We ran PBEsol on SrMnNiSi2 (space group C2, #5) and found that its volumetric mass density is 5.214 g cm⁻³, its mean NN distance is 2.464 angstrom, its a-axis length is 5.668 angstrom, its lattice constant b is 16.70 angstrom, its lattice parameter c is 5.908 angstrom and its cell angle beta (conventional cell) is 118.4 °.